At the DFT-r2SCAN level, Heᵢ migration in Ru₂Al₃ (space group I4/mmm) (at the energy maximum along the (001) in-plane migration path, He 2-fold coordinated by Al) shows a He Bader charge of -0.23 e and a Bader atomic volume of helium of 4.2 Å³.